DFT results

the reaction AlH(CH3)2Cl* + NiCl* → Al(CH3)2Cl* + NiHCl* on Al-terminated Ni2Al3(10-11)
functional: r2SCAN+rVV10//rev-vdW-DF2
remark: the same calculation in rev-vdW-DF2 missed its lab check; no saddle was found on the path
energy of the proposed path's top above the separately adsorbed reactants: 0.30 eV

the reaction N2H4* + Br* → NH2NH* + HBr* on Mo/N-terminated β-Mo2N(001)
functional: optB88-vdW//rev-vdW-DF2
remark: the same calculation in rev-vdW-DF2 missed its lab check; a lower minimum lies just before the saddle; no saddle, and the path may rise further
energy of the proposed path's top above the separately adsorbed reactants: 1.76 eV

surface reaction H2O* + Cl* → HCl* + OH* on the Al-terminated NiAl(100) surface
functional: optB88-vdW//rev-vdW-DF2
remark: the same calculation in rev-vdW-DF2 missed its lab check; freeing the products takes more than this barrier; a lower minimum lies just before the saddle; no saddle, and the path may rise further; a reactant or product has no intact minimum
energy of the proposed path's top above the separately adsorbed reactants: 0.75 eV